According to r²SCAN, Cs2HgCl4 [P21] (remark: doubtful: it includes the strain energy of another functional's geometry) has a formation energy of -1.68 eV/atom.